| Formula | Symmetry | Case | Method | Remark | Result |
|---|---|---|---|---|---|
| CGeSi3 | Imm2 | - | vdW-DF2 | - | density of states within about 0.2 eV of the Fermi level 0.041 states/eV per atom |
| Na3TeF | Pm-3m | +0.5% biaxial strain in the (001) plane | DSH | - | calculated smallest direct gap 4.141 eV |
| Ti2Co3Ni2Al3 | P4mm | at 2 GPa | r²SCAN | - | calculated band gap 0.0 eV |
| TaNiPd | Pmmn | - | PBEsol | - | volume 14 Å³/atom |
| PtAl5 | P-3m1 | - | HSE06 | doubtful: it includes the strain energy of another functional's geometry | formation energy -0.3 eV/atom |
| BaCo3Ni2 | P6/mmm | - | HSE06 | doubtful: the cell isn't fully relaxed | formation energy 0.1 eV/atom |
| CdPbHg4Zn2Te8 | Cm | - | SG4 | doubtful: the gap is so narrow that the bands may be crossed or inverted | calculated band gap 0.1 eV |
| Li2AuTaSe2S2 | Fmm2 | - | PET-MAD-S 1.6 (machine-learned potential) | - | formation energy -1.0 eV/atom |